Computed values

We ran PBEsol on Sr₂CdSb₂ (Cmc2₁, no. 36) and found that its volume per atom is 33 Å^3/atom.

When an As_Si center in A15 Nb₃Si (Pm3̄n, no. 223) (1 in 8) is calculated with LDA, the D(E) averaged from about 0.4 eV below to about 0.4 eV above E_F is 1.064 states/eV per atom.

When WFe2Ni (I-4m2) is calculated with r2SCAN+rVV10, the D(E) averaged from about 0.2 eV below to about 0.2 eV above E_F is 0.596 states/eV per atom, the average Fermi velocity is 3.657 10⁵ m/s, the degree of spin polarisation around E_F is -36.28 % and the largest atomic spin magnetic moment is 2.564 Bohr magnetons.

We ran r2SCAN on a neutral Mg_Au center in Mg₂Au (Pnma, no. 62) (24-atom cell) and found that its mean radial displacement of the defect's first coordination shell (positive outward) is 0.117 Å and its maximum displacement of a host atom from its unrelaxed position is 0.429 Å.

We ran PBEsol on a Ga_Au center in ScCo₄Au (F4̄3m, no. 216) (1 in 4) and found that its D(E) averaged from about 0.4 eV below to about 0.4 eV above E_F is 1.239 states/eV per atom, its degree of spin polarisation around E_F is -65.27 % and its largest atomic spin magnetic moment is 1.388 Bohr magnetons.

We ran HISS+SOC on the (010) CsBr₃ surface (Pnma, no. 62) (6.5 Å film) and found that its theoretical energy gap is 3.8 eV.

We ran MEAM (force field) on Co₄Ni (Immm, no. 71) and found that its K_0 is 201 GPa.

We ran PBEsol on a neutral V_Ge center in Cr₄InGeC₂ (P6̄m2, no. 187) (32-atom cell) and found that its D(E) averaged from about 0.4 eV below to about 0.4 eV above E_F is 0.949 states/eV per atom, its degree of spin polarisation around E_F is 2.48 %, its total spin magnetic moment of the cell is 0.761 Bohr magnetons and its largest atomic spin magnetic moment is 0.489 Bohr magnetons.

When the (11-20) surface of HfTi3C2N2 (R3m) (4.6 Å film) is calculated with r2SCAN, the theoretical energy gap is 0.0 eV.

When LaY₂Ni₄Zn₂ (C2/m, no. 12) is calculated with HSE12s, the D(E) averaged from about 0.4 eV below to about 0.4 eV above E_F is 0.519 states/eV per atom.

When a (100)-oriented surface of sellaite (MgF₂) (13.9 Å film) is calculated with TM, the ionization potential is 9.6 eV.

We ran PBEsol on the (100) MoPt₂ surface (Immm, no. 71) (9.6 Å film) and found that its WF is 4.7 eV.

When a Ca_Mg center in MgIr₂In (Fm3̄m, no. 225) (1 in 8) is calculated with OFR2, the D(E) averaged from about 0.4 eV below to about 0.4 eV above E_F is 0.373 states/eV per atom.

We ran r2SCAN+SOC on a Cs_Ba center (next to 8 Ba, 4 Ca and 2 Sr) in Ba₂SrCa (P4mm, no. 99) (1 in 16) and found that its D(E) averaged from about 0.4 eV below to about 0.4 eV above E_F is 1.339 states/eV per atom.

We ran PBEsol on Al substituting for Ni in hcp Ni (P63/mmc) (1 in 36) (remark: doubtful) and found that its ΔE_sub is -1.7 eV.

When Sr₂Zr₃O₈ (C2/m, no. 12) is calculated with PBEsol, the theoretical energy gap is 3.9 eV.